HSE06 predicts that CaMg2Al2Se6 (P1) has a mean separation ⟨d⟩ between calcium and its 4 closest neighbors of 2.853 angstrom.